DFT results

Calculations on zinc-blende CdTe (F-43m) with AM05+SOC yield a hole effective mass mh* harmonically averaged over directions of 0.090 mₑ. Experiment gives it a hole mass of 0.66 m_e (zincblende, 77 K).